Calculations on W3MoS5TeSe2 [Pm] with SevenNet-0 (machine-learned potential) (remark: doubtful: it includes the strain energy of another functional's geometry) yield a ΔH$_{f}$ of -0.7 eV atom⁻¹.